- La2ScAlO6 (Pm): DFT-PBEsol mean Al-site bond distance (CN = 5) 1.894 Å
- LuAlTa2Se8 (Cm, #8): DFT-PBE mean Al-site bond distance (CN = 5) 2.487 Å